Task: estimate the CCSD(T)//ωB97X-D3(BJ) result for dissociative ionization of gas-phase CoO₂ by electron impact to give CoO⁺ + O + 2e⁻ (remark: not checked against measurements; a ground state's spin is unsure).
Answer: thermochemical threshold energy at 0 K 11.97 eV

Q: What does PBE0-D3(BJ)//ωB97X-D3(BJ) give for electron-impact ion-pair formation from gas-phase PbF₄ giving PbF₃⁺ and F⁻ (remark: not checked against measurements)?
A: The thermochemical threshold energy at 0 K is 10.58 eV.

Task: estimate the CCSD(T)//ωB97X-D3(BJ) result for the process SiH₂ClBr(g) + e⁻ → SiHClBr(g) + H⁺(g) + 2e⁻ (remark: not checked against measurements).
Answer: thermochemical threshold energy at 0 K 17.47 eV

Task: estimate the ωB97M-V//ωB97X-D3(BJ) result for electron-impact ion-pair formation from gas-phase SiHFBr giving SiFBr⁺ and H⁻ (remark: not checked against measurements).
Answer: thermochemical threshold energy at 0 K 10.85 eV

Task: estimate the ωB97M-V//ωB97X-D3(BJ) result for the electron-capture-induced dissociation of vapor-phase Pd(O₂CH) into O₂CH and Pd⁻ (remark: not checked against measurements).
Answer: thermochemical threshold energy at 0 K 2.69 eV

Task: estimate the r²SCAN-D4//ωB97X-D3(BJ) result for the gas-phase ion-pair formation e⁻ + SiF3(OPh) → SiF3⁻ + OPh⁺ + e⁻ (remark: not checked against measurements).
Answer: thermochemical threshold energy at 0 K 10.87 eV

Task: estimate the B2GP-PLYP-D3(BJ)//ωB97X-D3(BJ) result for the gas-phase dissociative electron attachment e⁻ + Si2H4 → SiH2⁻ + SiH2 (parent molecule: disilene) (remark: not checked against measurements).
Answer: thermochemical threshold energy at 0 K 1.61 eV

Task: estimate the r²SCAN-D4//ωB97X-D3(BJ) result for the gas-phase dissociative ionization e⁻ + AlBrI → AlI⁺ + Br + 2 e⁻ (remark: not checked against measurements).
Answer: thermochemical threshold energy at 0 K 11.27 eV

Q: What does r²SCAN-D4//ωB97X-D3(BJ) give for the dissociative attachment process e + CH₂OH → H⁻ + HOCH in the gas phase (parent molecule: hydroxymethyl radical) (remark: not checked against measurements)?
A: The thermochemical threshold energy at 0 K is 3.10 eV.

Q: What does B2GP-PLYP-D3(BJ)//ωB97X-D3(BJ) give for the gas-phase dissociative electron attachment e⁻ + Si(NMe2)3(OiPr) → Si(NMe2)2(OiPr)⁻ + NMe2 (remark: not checked against measurements)?
A: The thermochemical threshold energy at 0 K is 3.21 eV.

Q: What does B2GP-PLYP-D3(BJ)//ωB97X-D3(BJ) give for dissociative ionization of gas-phase SnCl₂(C₂H₄) by electron impact to give SnCl(C₂H₄)⁺ + Cl + 2e⁻ (remark: not checked against measurements)?
A: The thermochemical threshold energy at 0 K is 10.45 eV.

Q: What does B2GP-PLYP-D3(BJ)//ωB97X-D3(BJ) give for the gas-phase dissociative electron attachment e⁻ + IrO2Cl2 → IrO2Cl⁻ + Cl (remark: not checked against measurements; spin-contaminated)?
A: The thermochemical threshold energy at 0 K is -1.47 eV.

Task: estimate the B2GP-PLYP-D3(BJ)//ωB97X-D3(BJ) result for the gas-phase dissociative ionization e⁻ + OEt → MeCHO⁺ + H + 2 e⁻ (parent molecule: ethoxyl radical) (remark: not checked against measurements; a structure keeps a stray imaginary mode).
Answer: thermochemical threshold energy at 0 K 10.79 eV

Task: estimate the CCSD(T)//ωB97X-D3(BJ) result for the gas-phase dissociative ionization e⁻ + CuEt → Cu⁺ + C2H5 + 2 e⁻ (remark: not checked against measurements).
Answer: thermochemical threshold energy at 0 K 10.06 eV

Task: estimate the CCSD(T)//ωB97X-D3(BJ) result for the gas-phase dissociative ionization e⁻ + SnMe3(SiH3) → SnMe3⁺ + SiH3 + 2 e⁻ (remark: not checked against measurements).
Answer: thermochemical threshold energy at 0 K 9.25 eV

Task: estimate the B2GP-PLYP-D3(BJ)//ωB97X-D3(BJ) result for the gas-phase ion-pair formation e⁻ + TiCpBr3 → TiBr3⁻ + Cp⁺ + e⁻ (remark: not checked against measurements).
Answer: thermochemical threshold energy at 0 K 9.65 eV

Task: estimate the r²SCAN-D4//ωB97X-D3(BJ) result for the gas-phase ion-pair formation e⁻ + InMe(OtBu) → In(OtBu)⁺ + CH3⁻ + e⁻ (remark: not checked against measurements).
Answer: thermochemical threshold energy at 0 K 8.83 eV

Q: What does r²SCAN-D4//ωB97X-D3(BJ) give for the gas-phase dissociative electron attachment e⁻ + WMe6 → WMe5 + CH3⁻ (remark: not checked against measurements)?
A: The thermochemical threshold energy at 0 K is 1.50 eV.

Q: What does r²SCAN-D4//ωB97X-D3(BJ) give for the gas-phase dissociative electron attachment e⁻ + GaMe2(NH2) → GaMe(NH2) + CH3⁻ (remark: not checked against measurements)?
A: The thermochemical threshold energy at 0 K is 3.15 eV.

Task: estimate the B2GP-PLYP-D3(BJ)//ωB97X-D3(BJ) result for F atom elimination from CF₃Br upon gas-phase electron capture to leave the CF₂Br⁻ anion (remark: not checked against measurements).
Answer: thermochemical threshold energy at 0 K 2.89 eV

Q: What does r²SCAN-D4//ωB97X-D3(BJ) give for the gas-phase dissociative ionization e⁻ + InMe2(vinyl) → InMe2⁺ + C2H3 + 2 e⁻ (remark: not checked against measurements)?
A: The thermochemical threshold energy at 0 K is 8.66 eV.

Task: estimate the r²SCAN-D4//ωB97X-D3(BJ) result for the gas-phase ion-pair formation e⁻ + TiEtCl2 → TiEtCl⁺ + Cl⁻ + e⁻ (remark: not checked against measurements).
Answer: thermochemical threshold energy at 0 K 8.14 eV

Q: What does ωB97M-V//ωB97X-D3(BJ) give for the gas-phase ion-pair formation e⁻ + AlMe(Me-amd) → AlMe⁺ + Me-amd⁻ + e⁻ (Me-amd: N,N'-dimethylacetamidinato) (remark: not checked against measurements)?
A: The thermochemical threshold energy at 0 K is 9.24 eV.

Q: What does B2GP-PLYP-D3(BJ)//ωB97X-D3(BJ) give for the process OsO₃F₂(g) + e⁻ → OsO₃F(g) + F⁺(g) + 2e⁻ (remark: not checked against measurements)?
A: The thermochemical threshold energy at 0 K is 20.91 eV.

Task: estimate the B2GP-PLYP-D3(BJ)//ωB97X-D3(BJ) result for the gas-phase dissociative ionization e⁻ + NbS2 → NbS + S⁺ + 2 e⁻ (remark: not checked against measurements).
Answer: thermochemical threshold energy at 0 K 15.46 eV

Q: What does ωB97M-V//ωB97X-D3(BJ) give for the electron-impact fragmentation of SiF₂(NCO) gas into the positive ion SiF₂⁺ and the negative ion NCO⁻ (remark: not checked against measurements)?
A: The thermochemical threshold energy at 0 K is 10.07 eV.

Q: What does ωB97M-V//ωB97X-D3(BJ) give for the gas-phase ion-pair formation e⁻ + AlMe2(OSiMe3) → AlMe(OSiMe3)⁺ (rearranged) + CH3⁻ + e⁻ (remark: not checked against measurements)?
A: The thermochemical threshold energy at 0 K is 9.61 eV.

Task: estimate the PBE0-D3(BJ)//ωB97X-D3(BJ) result for the gas-phase ion-pair formation e⁻ + SiEt3Cl → SiEt2Cl⁻ + C2H5⁺ + e⁻ (remark: not checked against measurements).
Answer: thermochemical threshold energy at 0 K 10.32 eV

Q: What does PBE0-D3(BJ)//ωB97X-D3(BJ) give for H atom elimination from CH₃CHFCH₃ upon gas-phase electron capture to leave the CH₃CFCH₃⁻ anion (parent molecule: 2-fluoropropane) (remark: not checked against measurements)?
A: The thermochemical threshold energy at 0 K is 3.97 eV.

Task: estimate the r²SCAN-D4//ωB97X-D3(BJ) result for the gas-phase dissociative ionization e⁻ + SeH(SMe) → Se(SMe) + H⁺ + 2 e⁻ (remark: not checked against measurements).
Answer: thermochemical threshold energy at 0 K 16.23 eV

Task: estimate the B2GP-PLYP-D3(BJ)//ωB97X-D3(BJ) result for the dissociative attachment process e + ReO₃Cl → Cl⁻ + ReO₃ in the gas phase (remark: not checked against measurements).
Answer: thermochemical threshold energy at 0 K 0.85 eV

Q: What does CCSD(T)//ωB97X-D3(BJ) give for the gas-phase dissociative electron attachment e⁻ + WF5Cl → WF5 + Cl⁻ (remark: not checked against measurements; some of this molecule's thresholds have a large triples correction)?
A: The thermochemical threshold energy at 0 K is -0.32 eV.